Simulation summary

Calculations on a shorted capacitor of tetragonal (P4mm) PbZr0.5Ti0.5O3 (001) between Ir-ended IrAl(001) electrodes (16 cation planes thick, ending in (Zr,Ti)O2 below and PbO above, ordered alloy, CsCl-type IrAl strained to fit the film, abrupt single-domain model, polarized away from the top interface) with r2SCAN+rVV10 (remark: not checked against measurements; the electrode is strained by up to 5.7%; carriers spilled into the film in r2SCAN+rVV10, so barriers and fields reflect a pinned band edge, not the interface) yield an out-of-plane polarization at the film center normalized to the bulk value of 85 %. Calculations on the reactant complex of the gas-phase oxidative addition Ir(hfac)(CO) + N2H4 → Ir(hfac)(NH2)2(CO) (singlet; hfac: hexafluoroacetylacetonate) with ωB97X-D3(BJ) yield an internuclear distance R(N-N) of the bond that undergoes scission of 1.46 Å, a Mayer bond order of the N-N bond cleaved in the reaction of 1.05, an iridium–nitrogen distance of the shorter bond formed during the reaction of 2.06 Å, a bond order from Mayer analysis of the shorter Ir–N bond formed on going from reactants to products of 0.69, an Ir–N distance for the longer bond formed in the reaction of 3.00 Å and an Ir–N bond order (Mayer) for the longer of the bonds formed in the reaction of 0.05. Calculations on PF on the Si-terminated (110) surface of Mo<sub>5</sub>Si<sub>3</sub> with optB88-vdW//rev-vdW-DF2 (remark: the same calculation in rev-vdW-DF2 missed its lab check) yield a ΔE<sub>form</sub> with HF, PH<sub>3</sub> and H<sub>2</sub> gases as the energy reference of -1.45 eV. Calculations on a free-standing Hf<sub>0.5</sub>Zr<sub>0.5</sub>O<sub>2</sub> slab (parent phase: polar orthorhombic Pca21, orientation: (011), cation layers: 8) (peroxo species formed by adding 3 O to each surface of a 37 Å² cell, c-axis polarization, Hf and Zr occupying alternate cation planes) with r2SCAN+rVV10 (remark: not checked against measurements) yield a bulk energy difference ΔE, parent phase minus monoclinic (P21/c) phase of 38.7 meV per cation and an E<sub>vac</sub>(P+ face) − E<sub>vac</sub>(P− face) of -1.17 eV. With PBE0-D3(BJ)//ωB97X-D3(BJ), we obtain for the gas-phase oxidative addition Ru(CH3)Cp(CO) + HBr → RuH(CH3)CpBr(CO) (remark: the same calculation in ωB97M-V missed its lab check on transition metals' reaction enthalpies; a species has a lower, rearranged form) an enthalpy change from reactants to products at 298 K of -124.6 kJ/mol. With LC-ωPBE-D3(BJ)/SMD//B3LYP-D4, we obtain for the Si-O bond-breaking step in wet etching of low-k SiCOH (modeled by the Si(CH<sub>3</sub>)(OH)<sub>2</sub>-OSiH<sub>3</sub> cluster) by H<sub>3</sub>PO<sub>4</sub> in water (microsolvated with 1 extra H2O, 1 mol·L⁻¹ etchant, associative (via adduct)) (remark: this method missed its lab check) a Gibbs free energy of association of the separated reactants into the reactant complex at 25 °C of 12.8 kJ/mol, a G<sub>rel</sub> of the Si–O bond-forming, H-transfer transition state TS1 (25 °C, zero at separated reactants) of 91.4 kJ/mol, a ΔG(separated reactants → intermediate adduct) at 25 °C of 60.1 kJ/mol, a Gibbs free energy of TS2 (Si–O bond cleavage) relative to the separated reactants at 25 °C of 63.7 kJ/mol and a free energy of the product complex with respect to the isolated reactants at 25 °C of 17.3 kJ/mol. With DD-PBE0 on HSE06 geometries, we obtain for the complex formed by a Cl dopant on a C site and a vanadium dopant on a Si site in 4H-SiC (4H polytype, charge 0, spin 1, on the quasi-cubic site of C and the quasi-cubic site of Si, about Cs symmetry, nucleus: Si with 4 C at 1.84 to 1.90 Å, 3.17 Å from the atom with the most spin, mean of 2 alike) an integrated spin magnetization in the atom's Voronoi volume of 0.007 electrons. With rev-vdW-DF2, we obtain for atomic H adsorbed on Al/Ni-terminated NiAl(110) precovered with 7.5 CH<sub>3</sub> per nm² (slab cell with a surface area of 0.94 nm²) (remark: the layer rearranges into a lower form than its reference) a net Bader charge of the adsorbate of -0.41 e, an adsorbate-induced work function change of -0.03 eV and a largest harmonic frequency of the adsorbed species of 1140 1/cm. Calculations on an unsaturated bond on a Si atom bonded to three O atoms, close to the interface of SiO<sub>2</sub> on Si(001) (3.1 Å into the amorphous SiO2 from interface 1, total charge 0, reaction: Si• + HF → Si-F + H) with HISS + transition-state theory with a kT/h prefactor (remark: one path at one site in one model; not checked against measurements) yield a decadic logarithm of the forward rate constant in 1/s, corrected for zero-point energy, at 125 °C of 2.0 and a decadic logarithm of the forward rate constant in 1/s, corrected for zero-point energy, at 400 °C of 6.7. With RPBE, we obtain for ordered Te-for-Mo substitution (1 per 16 Mo sites) in Mo (Im-3m) (neutral Mo<sub>15</sub>Te supercell, space group Pm-3m, uniaxial tension along [100], transverse stresses relaxed) (remark: not checked against measurements; earlier instabilities weren't tested) an ideal tensile strength (ITS, first local maximum in true stress) of 20.1 GPa, an engineering strain at the peak of the tensile stress–strain curve of 12.5 % and a relative change in ideal tensile strength (ITS) compared with the undoped material of -26.7 %. Calculations on the reaction CH3NH2* → CH3NH* + H* on Al-terminated D023-ZrAl3(110) with harmonic transition-state theory on r2SCAN+rVV10//rev-vdW-DF2 (remark: the same calculation in rev-vdW-DF2 missed its lab check on barriers; a stray imaginary mode, so a lower structure may lie near) yield a log10 of the forward rate constant in s⁻¹ at 200 °C of 2.9, a log10 of the forward rate constant in s⁻¹ at 300 °C of 4.8, a log10 of the forward rate constant in s⁻¹ at 400 °C of 6.2, a log10 of the site-normalized backward rate constant in s⁻¹ at unit coverages, 300 °C of -3.1 and a log10 of the fraction of gas-phase collisions with the surface that lead to reaction at 300 °C of -1.4. Calculations on the reaction Ge2H6(g) → Ge2H5* + H* (dissociative adsorption) at facing atoms of two dimer rows (bare Si and bare Si) on clean Si(001)-(2×1) surface (A<sub>cell</sub> = 2.36 nm²) with HSE06-D3(BJ)//r2SCAN+rVV10 (remark: a state with two lone dangling bonds may have a lower, spin-polarized form; its k-points omit Γ, so the gap may be too wide) yield a computed HOMO–LUMO gap of the thin slab with adsorbed reaction products (including surface states) of 0.94 eV.